ordered Mg$_{0.5}$Zn$_{0.5}$Se (space group No. 33), magnesium vacancy, defect formation energy minimized over growth conditions; r²SCAN+rVV10 with HSE06 band edges; formation energy with Fermi level in mid gap: 1.35 eV
ScCoC$_{2}$ (space group No. 129), (0 0 1) surface plane, terminated by ScC over C; r2SCAN; tensile surface stress averaged over directions: 3.8 N/m
Ba$_{2}$OTe (space group No. 129), (0 0 1) surface plane, terminated by Ba over Te; r²SCAN+rVV10; surface energy: 0.30 J/m2
chalcopyrite Ga$_{0.5}$Al$_{0.5}$As (space group No. 122), hydrogen interstitial defect, defect formation energy minimized over growth conditions; r²SCAN with HSE06 band edges; formation energy with Fermi level at valence band top (charge +1): 1.35 eV; formation energy with Fermi level at valence band top (charge -1): 2.95 eV
ordered Sc$_{0.125}$Ga$_{0.875}$N (space group No. 8), antisite nitrogen on the gallium sublattice, Wyckoff position 4b at (0.34, 0.25, 0.17), most favourable chemical potential limit for the defect; r²SCAN with HSE06 band edges (remark: further charges may be stable); formation energy with Fermi level at valence band top (charge +2): 5.01 eV; formation energy with Fermi level at valence band top (charge +1): 6.30 eV; formation energy with Fermi level at valence band top (charge 0): 7.97 eV; formation energy with Fermi level at valence band top (charge -1): 10.35 eV; formation energy with Fermi level at valence band top (charge -2): 14.12 eV
CoAs$_{2}$O$_{6}$ (space group No. 162), (10$\bar{1}$1) surface plane, terminated by O over O and As, from the bulk band edges; r²SCAN+U; ionization potential: 8.04 eV
c-Si, tungsten at a substitutional site, defect formation energy minimized over growth conditions; r²SCAN with HSE06 band edges (remark: further charges may be stable); formation energy with Fermi level in mid gap: 4.54 eV
HfSnS$_{3}$ (space group No. 62), vanadium substitutional on hafnium; r²SCAN+rVV10 with HSE06 band edges; zero phonon line (electron capture at charge 0): 1.16 eV; relaxation energy (electron capture at charge 0): 0.29 eV; mean phonon energy (electron capture at charge 0): 33 meV; lower bound on the Huang Rhys factor (electron capture at charge 0): 8.7; classical barrier to nonradiative capture (electron capture at charge 0): 0.67 eV; emission peak if radiative (electron capture at charge 0): 0.87 eV
Y6FeSi2S14 (space group P3), (10-10) surface, ending in S over S and Y, from the bulk band edges; HSE06; electron affinity: 3.46 eV
A-La$_{2}$O$_{3}$, pair made of a zirconium substitutional on lanthanum and a germanium substitutional on lanthanum; HSE06 (remark: the host may rearrange around Ge_La–Zr_La(+3)); binding energy (positive if they attract) (Fermi level at the host's own trapped hole's level): 0.42 eV
Sr(AsF$_{6}$)F (space group No. 2), (1 $\bar{1}$ 0) surface plane, terminated by F over F and F; r2SCAN; filled surface states above valence top: 0.79 eV; tensile surface stress averaged over directions: 0.1 N/m
K$_{4}$ZnAs$_{2}$ (space group No. 166), hydrogen interstitial defect, defect formation energy minimized over growth conditions; r²SCAN+rVV10 with HSE06 band edges (remark: further charges may be stable); formation energy with Fermi level in mid gap: 1.13 eV
ZnTiN$_{2}$ (space group No. 33), (0 1 0) surface plane, terminated by ZnTiN$_{2}$ over ZnTiN$_{2}$, pattern: 2 of 2 that end so; r2SCAN; surface energy: 1.80 J/m2
Sc$_{2}$Se$_{3}$ (space group No. 12), zinc substitutional on scandium, Wyckoff position 4g (0, 0.33, 0); r²SCAN with HSE06 band edges; transition level above valence band (0/-1): 0.01 eV; transition level below conduction band (0/-1): 1.39 eV
CaNi$_{2}$Si (space group No. 194), (10$\bar{1}$0) surface plane, terminated by 2 Si over CaNi$_{2}$ and, on the other side, terminated by CaNi$_{2}$ over CaNi$_{2}$; r2SCAN; mean surface energy: 1.78 J/m²; mean tensile surface stress averaged over directions: -0.1 N/m
Li5ReO6 (space group C2/m), Tb on Li's site, site 4g at 0 0.32 0, in the growth that favours it most; r²SCAN with HSE06 band edges (remark: further charges may be stable); formation energy with Fermi level at valence band top (charge +2): -4.95 eV; formation energy with Fermi level at valence band top (charge +1): -2.46 eV
Cd2SnSiAs4 (space group I-4), As vacancy, in the growth that favours it most; r²SCAN+rVV10 with HSE06 band edges; formation energy with Fermi level at valence band top (charge +3): 2.00 eV; formation energy with Fermi level at valence band top (charge +2): 1.67 eV; formation energy with Fermi level at valence band top (charge +1): 1.31 eV; formation energy with Fermi level at valence band top (charge 0): 1.84 eV; formation energy with Fermi level at valence band top (charge -1): 2.41 eV; formation energy with Fermi level at valence band top (charge -2): 3.79 eV
A15 Nb$_{3}$Ir, (1 0 0) surface plane, terminated by half a plane of Nb over Nb$_{2}$Ir; r2SCAN; surface energy: 2.80 J/m2
CoGa$_{5}$ (space group No. 140), (1 0 1) surface plane, terminated by Ga over Co; r2SCAN; work function: 4.19 eV
Ni3Fe4(PO4)6 (space group P-1), (01-1) surface, ending in O (out of NiO2) over NiO (out of NiO2) and PO2, from the bulk band edges; r²SCAN+U; electron affinity: 5.48 eV
Ge$_{2}$S$_{3}$ (space group No. 62), chlorine substitutional on sulfur, Wyckoff 4c, x = 0.18, y = 0.25, z = -0.0, in the chemical potential limit that most favors the defect; r²SCAN+rVV10 with HSE06 band edges (remark: further charges may be stable); formation energy with Fermi level at valence band top (charge +1): -0.33 eV
ordered MgTe$_{0.75}$S$_{0.25}$ (space group No. 31), interstitial sulfur; r²SCAN+rVV10 with HSE06 band edges; zero phonon line (electron capture at charge -1): 1.22 eV; relaxation energy (electron capture at charge -1): 0.83 eV; mean phonon energy (electron capture at charge -1): 28 meV; lower bound on the Huang Rhys factor (electron capture at charge -1): 29.8; classical barrier to nonradiative capture (electron capture at charge -1): 0.05 eV
ferroelectric orthorhombic HfO$_{2}$, (1 0 0) surface plane, terminated by O over O and Hf; r2SCAN; filled surface states above valence top: 0.40 eV; empty surface states below conduction bottom: 0.26 eV; tensile surface stress averaged over directions: 2.0 N/m
HgGeTe (space group No. 156), (0001) surface plane, terminated by half a plane of Hg over Ge and, on the other side, terminated by half a plane of Hg over Te; r²SCAN+rVV10; mean surface energy: 0.47 J/m²; mean tensile surface stress averaged over directions: 0.7 N/m
enargite-type Cu$_{3}$PS$_{4}$, nitrogen substitutional on sulfur, 2a position (0, 0.14, 0.62), optimal growth conditions for forming this defect; r²SCAN with HSE06 band edges; formation energy with Fermi level at valence band top (charge 0): 2.27 eV; formation energy with Fermi level at valence band top (charge -1): 2.39 eV
CaLaMg (space group No. 129), (0 0 1) surface plane, terminated by Ca over Mg; r2SCAN; work function: 3.06 eV
rutile GeO$_{2}$ (space group No. 136), pair made of the oxygen vacancy and a silicon substitutional on germanium; r2SCAN; transition level above valence band (+2/0): 1.70 eV
3R-WS$_{2}$ (space group No. 160), interstitial tungsten; r²SCAN+rVV10 with HSE06 band edges (remark: further charges may be stable); unpaired electrons (charge +2): 0.00; unpaired electrons (charge +1): 1; unpaired electrons (charge 0): 0.00
YAlS$_{3}$ (space group No. 62), (1 2 1) surface plane, terminated by 3 S over S, from the bulk band edges; HSE06; electron affinity: 3.96 eV
Ag2HgSiS4 (space group I-42m), P on Si's site; HSE06; transition level above valence band (+1/0): 1.51 eV; transition level below conduction band (+1/0): 0.02 eV
Y$_{6}$Ir$_{2}$O (space group No. 14), (0 0 1) surface plane, terminated by half a plane of O over 2 Y; r2SCAN; outer atoms move out from slab middle (O): -0.35 Å
HP-LaPtSn, vacancy-mediated lanthanum self-diffusion, path: the easiest that leads in all three directions; r²SCAN on a learned potential's paths; migration barrier in all three directions: 3.01 eV